{"formula": "La2Pd2O5", "sg": "P42/m, tetragonal", "case": "(100) face", "xc": "DFT (r2SCAN)", "surface energy [J m-2]": 1.17}
{"formula": "Mg6Se5S", "sg": "C2/m", "case": "(131) surface", "xc": "DFT (r2SCAN)", "surface energy [J m-2]": 0.40}
{"formula": "Mg2OS", "sg": "Pmmn", "case": "(001) surface", "xc": "DFT (r2SCAN)", "surface energy [J m-2]": 0.66}
{"formula": "Cd3BeTe4", "sg": "I-42m, tetragonal", "case": "(102) face", "xc": "r2SCAN+rVV10", "surface energy [J m-2]": 0.40}
{"formula": "beta-CuSCN", "sg": "R3m", "case": "(11-20) surface", "xc": "DFT (r2SCAN)", "surface energy [J m-2]": 0.12}
{"formula": "BaP8", "sg": "P-1, triclinic", "case": "(101) face", "xc": "DFT (r2SCAN)", "surface energy [J m-2]": 0.52}
{"formula": "AcAgSe2", "sg": "P21/c, monoclinic", "case": "(102) face", "xc": "DFT (r2SCAN)", "surface energy [J m-2]": 0.48}
{"formula": "C8N2F4", "sg": "P212121, orthorhombic", "case": "(102) face", "xc": "r2SCAN+rVV10", "remark": "perhaps lowered by a distortion", "surface energy [J m-2]": 0.18}
{"formula": "Y2Zr3Si4", "sg": "P21/c, monoclinic", "case": "(11-3) face", "xc": "DFT (r2SCAN)", "surface energy [J m-2]": 1.74}
{"formula": "CdSnP2 chalcopyrite", "case": "(213) face", "xc": "r2SCAN+rVV10", "remark": "may be polar", "surface energy [J m-2]": 0.96}
{"formula": "PoO2", "sg": "Fm-3m, cubic", "case": "(110) face", "xc": "DFT (r2SCAN)", "remark": "perhaps lowered by a distortion", "surface energy [J m-2]": 0.58}
{"formula": "Fe4Ge", "sg": "I4/m, tetragonal", "case": "(321) face", "xc": "DFT (r2SCAN)", "surface energy [J m-2]": 2.06}
{"formula": "α-Si3N4", "sg": "P31c, trigonal", "case": "(10-10) face", "xc": "DFT (r2SCAN)", "surface energy [J m-2]": 3.01, "expt.": "Si3N4 (phase not stated): mean surface energy 1.8 J/m² (clean powder surface)"}
{"formula": "Bi24O33(AsO4)2", "sg": "P222, orthorhombic", "case": "(111) face", "xc": "DFT (r2SCAN)", "remark": "perhaps lowered by a distortion", "surface energy [J m-2]": 0.56}
{"formula": "scheelite-type BaWO4", "sg": "I41/a, tetragonal", "case": "(101) face", "xc": "r2SCAN+U", "surface energy [J m-2]": 0.55}
{"formula": "Ag2InBSe4", "sg": "I-4, tetragonal", "case": "(101) face", "xc": "r2SCAN+rVV10", "surface energy [J m-2]": 0.40}
{"formula": "ordered Mg0.5Zn0.5Ga", "sg": "Pnma, orthorhombic", "case": "(211) face", "xc": "DFT (r2SCAN)", "surface energy [J m-2]": 0.67}
{"formula": "ordered Ga0.75Al0.25Bi", "sg": "P-43m, cubic", "case": "(310) face", "xc": "DFT (r2SCAN)", "remark": "perhaps lowered by a distortion", "surface energy [J m-2]": 0.53}
{"formula": "MgS", "sg": "F-43m, cubic", "case": "(110) face", "xc": "r2SCAN+rVV10", "surface energy [J m-2]": 0.77}
{"formula": "Mg3Se2S", "sg": "Cc, monoclinic", "case": "(13-3) face", "xc": "DFT (r2SCAN)", "surface energy [J m-2]": 0.58}
{"formula": "Bi2Ru2O7 pyrochlore", "case": "(110) face", "xc": "DFT (PBEsol)", "surface energy [J m-2]": 1.07}
{"formula": "Li4BaPd2", "sg": "P42/mnm, tetragonal", "case": "(310) face", "xc": "DFT (r2SCAN)", "surface energy [J m-2]": 0.66}
{"formula": "Sr2Zn7", "sg": "R-3m", "case": "(01-12) surface", "xc": "DFT (r2SCAN)", "surface energy [J m-2]": 0.76}
{"formula": "Sr14Nb6O29", "sg": "P1, triclinic", "case": "(11-3) face", "xc": "r2SCAN+rVV10", "surface energy [J m-2]": 1.03}